Formula & Space group & Theory & Formation energy [eV/atom] \\
\hline
Hf2SiGeO8 & Pmmm, #47 & MACE-MPA-0 (machine-learned potential) & -2.83 \\